{"compound": "InPt₂ScSr", "space_group": "#119", "system": "neutral V_Pt center, supercell size: 25 atoms", "method": "DFT (PBEsol)", "density of electronic states g(E) within roughly 0.4 eV on either side of the Fermi level [states/eV per atom]": 0.680}
{"compound": "GeSbTe₃", "system": "P_Sb center in a sheet, 1/8 substitution", "method": "hybrid DFT (HSE06)", "density of electronic states g(E) within roughly 0.4 eV on either side of the Fermi level [states/eV per atom]": 0.406}
{"compound": "GaMg₃", "space_group": "#59", "method": "DFT-LDA", "remark": "doubtful", "density of electronic states g(E) within roughly 0.4 eV on either side of the Fermi level [states/eV per atom]": 0.381}
{"compound": "Mg4Ag6InHg", "space_group": "P2/m", "method": "DFT-LDA", "density of electronic states g(E) within roughly 0.4 eV on either side of the Fermi level [states/eV per atom]": 0.246}
{"compound": "BiBa₄P", "space_group": "#123", "method": "r2SCAN+rVV10", "density of electronic states g(E) within roughly 0.4 eV on either side of the Fermi level [states/eV per atom]": 0.603}
{"compound": "D88 Zr₅Si₃", "system": "Li_Si center, 1/12 substitution", "method": "hybrid DFT (HSE06)", "density of electronic states g(E) within roughly 0.4 eV on either side of the Fermi level [states/eV per atom]": 0.429}
{"compound": "Nb₃TaCa₃N₈", "space_group": "#166", "method": "r2SCAN+SOC", "density of electronic states g(E) within roughly 0.4 eV on either side of the Fermi level [states/eV per atom]": 0.243}
{"compound": "HfTiInAl", "space_group": "P4mm", "system": "Zr substituting for Hf, 1 in 8", "method": "hybrid DFT (HSE06)", "density of electronic states g(E) within roughly 0.4 eV on either side of the Fermi level [states/eV per atom]": 0.533}
{"compound": "Co₈Ta", "space_group": "#139", "system": "neutral V_Co center (next to 11 Co and 1 Ta), supercell size: 27 atoms", "method": "DFT (PBEsol)", "density of electronic states g(E) within roughly 0.4 eV on either side of the Fermi level [states/eV per atom]": 1.200, "spin polarization P close to the Fermi level [%]": -54.51, "total spin magnetic moment of the cell [Bohr magnetons]": 28.91, "maximum spin magnetic moment on a single atom [Bohr magnetons]": 1.493}
{"compound": "Ca₅Sb₃", "space_group": "#193", "system": "In_Sb center, 1/12 substitution", "method": "MS-PBEl", "density of electronic states g(E) within roughly 0.4 eV on either side of the Fermi level [states/eV per atom]": 0.269}
{"compound": "Al₂CuPd", "space_group": "#225", "method": "HSE12", "density of electronic states g(E) within roughly 0.4 eV on either side of the Fermi level [states/eV per atom]": 0.157}
{"compound": "GaTi₂C MAX phase", "space_group": "#194", "system": "substitutional vanadium on the gallium site, doped with 25% vanadium", "method": "vdW-DF-cx", "density of electronic states g(E) within roughly 0.4 eV on either side of the Fermi level [states/eV per atom]": 0.559}